transition-state theory on HSE06-D3(BJ)//r2SCAN+rVV10 (no better than guessing on published processes) run on bare Si(100), with buckled dimers (p(2×2)) versus amorphous Si2N2O with 1.7 NH2, 3.4 OH and 3.4 NH per nm², initial uptake of B2H6 with no inhibitor, precursor supplied at 10 Pa (remark: r2SCAN+rVV10 missed its lab check on sticking probabilities; first steps on ideal surfaces, not a film's selectivity; one patch of a glass that a learned potential made; the limits are for a further step that takes 1 s or no time; the slab has a lower form; this approach missed its lab check on selectivity; uptake on Si2N2O may be too low; uptake on bare Si may be too low) finished: lower limit of log10 of the uptake rate on bare Si over that on Si2N2O (400 °C) = 5.1, lower limit of log10 of the uptake rate on bare Si over that on Si2N2O (500 °C) = 2.8, lower limit of log10 of the uptake rate on bare Si over that on Si2N2O (600 °C) = 1.0, upper limit of log10 of the uptake rate on bare Si over that on Si2N2O (400 °C) = 6.5, upper limit of log10 of the uptake rate on bare Si over that on Si2N2O (500 °C) = 5.6, upper limit of log10 of the uptake rate on bare Si over that on Si2N2O (600 °C) = 5.0